Calculated properties

We ran rev-vdW-DF2 on the band of the skeletal bend at C bonded to Mo and O (mixed with the skeletal bend at Mo bonded to five C and O; antisymmetric Mo-C stretch of C bonded to Mo and O; the 4th highest in wavenumber of 4 such; 5 modes per cell) at the reacting site after the step Mo(CO)6 → Mo(CO)5* + CO on hydroxylated (101) face of α-cristobalite SiO2 with 4.9 OH nm⁻² present as single silanols (A_cell = 1.6 nm²) (remark: such values missed their lab check in r2SCAN+rVV10; the product may have lower forms; less sure, as it couples to atoms that were held) and found that its intensity-weighted centroid of the harmonic frequencies is 367 cm^-1.
We ran PBEsol on the band of the Hf-Cl stretch of Cl bonded to Hf (2 modes per cell) at the reacting site after the step O-H* + HfCl4 → O-HfCl3* + HCl on Si(100)-(2×1) surface made up of H–Si–Si–OH dimers with all OH groups on one side of the row (A_cell = 1.2 nm²) (remark: the product may have lower forms) and found that its intensity-weighted centroid of the harmonic frequencies is 358 cm^-1.